bare Ru(0001) slab, C atom (in CHO2; bonded to 2 O, and to Ru of the surface) of reacted HCOOH (split into CHO2 (on Ru) and H (on Ru)), θ = 0.99 nm⁻² by r2SCAN ΔSCF on r2SCAN+rVV10 geometries (remark: not checked against measurements; other products may be lower) → core-level C 1s binding-energy shift (relative to C bonded to H and 2 O in gaseous HCOOH, after adding the adsorbate-free surface's work function) -4.00 eV, initial-state part of the C 1s shift (relative to C bonded to H and 2 O in gaseous HCOOH, after adding the adsorbate-free surface's work function) 0.67 eV, final-state (screening) part of the C 1s shift (relative to C bonded to H and 2 O in gaseous HCOOH, after adding the adsorbate-free surface's work function) -4.67 eV
amorphous SiO<sub>2</sub> with 4.1 OH groups/nm², C atom (in a molecule with no bond to the surface; bonded to 3 H and C; C-C 1.50 Å; one of 2 alike) of intact adsorbed (2,4-dimethylpentadienyl)(ethylcyclopentadienyl)ruthenium, θ = 0.69 nm⁻² by HSE06 ΔSCF on r2SCAN+rVV10 geometries (remark: not checked against measurements; one small patch, and a learned potential made the glass; the surface is metastable, as it has a lower form) → core-level C 1s binding-energy shift (relative to C bonded to 3 H and C in gaseous Ru(EtCp)(dmpd), 1.51 Å from its heavy neighbour) 0.08 eV
clean m-HfO<sub>2</sub>(001), C atom (in CH3O; bonded to 3 H and O) of reacted MeOH (split into CH3O (on Hf) and H (on O)), θ = 0.95 nm⁻² by PBEsol ΔSCF on r2SCAN+rVV10 geometries (remark: not checked against measurements; the surface is metastable, as it has a lower form; other products may be lower) → core-level C 1s binding-energy shift (relative to C bonded to 3 H and O in gaseous MeOH) -0.76 eV
bare Ir(111), C atom (bonded to 3 H and C) of intact adsorbed EtOH, coverage 0.98 per nm² by RPBE ΔSCF on r2SCAN+rVV10 geometries (remark: not checked against measurements) → core-level C 1s binding-energy shift (relative to C bonded to 3 H and C in gaseous EtOH, after adding the adsorbate-free surface's work function) -0.92 eV
alpha-Al<sub>2</sub>O<sub>3</sub> (R-3c), carbon–vacancy complex (C<sub>Al</sub>–V<sub>Al</sub>), charge -2, atom: C with 3 O at 1.29 Å, part of the defect by r2SCAN ΔSCF (remark: such values missed their lab check; less sure, as charge may have moved towards the hole) → core-level C 1s binding-energy shift (relative to C on Al's site at charge +1) -0.94 eV, final-state (screening) part of the C 1s shift (relative to C on Al's site at charge +1) 0.11 eV
bare Mo(110) slab, C atom (in C6H18HfN3; bonded to 3 H and N; C-N 1.45 Å) of the adsorbed product of the step Hf(NMe2)4 → Hf(NMe2)3* + NMe2*, θ = 0.89 nm⁻² by RPBE ΔSCF on r2SCAN+rVV10 geometries (remark: not checked against measurements; the product may have lower forms; the hole is probably overscreened in this small cell; a charge-transfer final state, so the main line may lie higher) → core-level C 1s binding-energy shift (relative to C bonded to 3 H and N in gaseous Hf(NMe2)4, after adding the adsorbate-free surface's work function) -0.61 eV
(0001) surface of β-Si<sub>3</sub>N<sub>4</sub> with NH<sub>2</sub> and NH coverages of 6.0 and 6.0 nm⁻², C atom (in C4H13N2Si; bonded to 3 H and N; one of 4 alike) of the adsorbed product of the step N-H* + SiH(NMe2)3 → N-SiH(NMe2)2* + HNMe2, θ = 0.67 nm⁻² by HSE06 ΔSCF on r2SCAN+rVV10 geometries (remark: not checked against measurements; the product may have lower forms) → core-level C 1s binding-energy shift (relative to C bonded to 3 H and N in gaseous SiH(NMe2)3) -0.88 eV